DFT results

With DFT-r2SCAN, we obtain for AlZn₅La₆ [Cmmm, orthorhombic] a La 5d electron count per atom (filled states) of 2.6, a lanthanum 5d band centre (filled states only, Fermi level at zero) of -1.61 eV, a La 4f electron count per atom (filled states) of 0.2, a lanthanum 4f band centre (filled states only, Fermi level at zero) of -0.95 eV, a Zn 3d electron count per atom (filled states) of 9.9 and a zinc 3d band centre (filled states only, Fermi level at zero) of -7.19 eV. With DFT-r2SCAN, we obtain for Al₂Pd₂Sc [C2/m, monoclinic] a Sc 3d electron count per atom (filled states) of 1.7, a scandium 3d band centre (filled states only, Fermi level at zero) of -2.50 eV, a Pd 4d electron count per atom (filled states) of 9.3, a palladium 4d band centre (filled states only, Fermi level at zero) of -3.96 eV, an Al 3p electron count per atom (filled states) of 2.3 and an aluminum 3p band centre (filled states only, Fermi level at zero) of -3.32 eV. With r2SCAN+rVV10, we obtain for C₁₅H₁₄FNO₂ [P1̄, triclinic] a N 2p electron count per atom (filled states) of 3.4, a band center ε_2p − E_VBM of occupied N states of -6.44 eV, a F 2p electron count per atom (filled states) of 5.3 and a band center ε_2p − E_VBM of occupied F states of -6.21 eV. With DFT-r2SCAN, we obtain for In₂Y₄CN [P3̄m1, trigonal] an Y 4d electron count per atom (filled states) of 1.8, an yttrium 4d band centre (filled states only, Fermi level at zero) of -2.11 eV, an In 5s electron count per atom (filled states) of 1.3, an indium 5s band centre (filled states only, Fermi level at zero) of -4.88 eV, an In 5p electron count per atom (filled states) of 2.2 and an indium 5p band centre (filled states only, Fermi level at zero) of -1.48 eV.